r²SCAN+D3(BJ) predicts that ordered Ga2S0.5Se1.5Te [R3m, no. 160] has a volume of 22.9 Å³/atom.